With DD-r²SCAN, we obtain for a vacancy of Hf next to a vacancy of O in monoclinic HfO2 (P21/c) (in its lowest form at each charge) (remark: a doubtful electronic state; not checked against measurements) a relaxation volume in charge state -3 with the Fermi level at the valence band maximum of 9.3 Å³ and a relaxation volume in charge state -3 with the Fermi level at the conduction band minimum of 5.6 Å³. Calculations on a complex of a single vacancy and an O interstitial in Si (global-minimum configuration found for each charge state) with DD-r²SCAN yield a relaxation volume in charge state +1 with the Fermi level at the valence band maximum of -4.8 Å³, a relaxation volume in charge state +1 with the Fermi level at the conduction band minimum of -7.5 Å³, a lowest (most negative or least positive) strain derivative of the formation energy among defect orientations, (001) biaxial tension, charge state +1, Fermi level at the valence band maximum of -17 meV/%, an upper bound over defect orientations of the formation energy change per unit tensile biaxial strain in the (001) plane, charge +1, Fermi level at VBM of 147 meV/%, a strain derivative of the defect formation energy for uniaxial stress along [110] (tensile strain positive), charge state +1, EF at the VBM, minimum over defect orientations of -8 meV/% and an upper limit over orientations of the formation energy vs. tensile strain slope, uniaxial stress along [110], charge +1, Fermi energy at the valence band edge of 126 meV/%. With DD-r²SCAN, we obtain for a Mn-for-Si substitution in 4H-SiC (No. 186) (global-minimum configuration found for each charge state) (remark: not checked against measurements) a relaxation volume in charge state +1 with the Fermi level at the valence band maximum of 1.4 Å³, a relaxation volume in charge state +1 with the Fermi level at the conduction band minimum of 1.9 Å³, a dΔE_f/dε for (001) in-plane biaxial strain (positive in tension), q = +1, εF = 0 at the VBM of -73 meV/% and a formation energy strain slope, uniaxial tension ∥ [100], q = +1, EF − E_VBM = 0 of -29 meV/%.